PBEsol+DMFT gives TaVGe(100) surface (space group No. 129) (d_slab = 3.6 Å) a largest paramagnetic-state d-shell local moment at long times of 0.532 μB, a max. instantaneous d moment of 2.039 μB and a quasiparticle mass enhancement of 1.273.
DFT-PBEsol predicts that Al at the B position (Al_B) (next to 3 N) in B5N4As (space group No. 44) (1 in every 25 substituted) has a near-Fermi-level density of states (DOS, window half-width ≈ 0.4 eV) of 0.032 states/eV per atom.
DFT (LDA) predicts that Pb at the Cd position (Pb_Cd) in ordered Cd0.5Hg0.5Te (space group No. 122) (1 in every 8 substituted) (remark: doubtful: it includes the strain energy of another functional's geometry) has a substitution energy E_sub of 0.8 eV.
DFT-PBEsol gives the (11-20) surface of Mn4GaC2As (space group P-6m2) (5.8 Å film) a surface energy γ of 2.0 J/m2.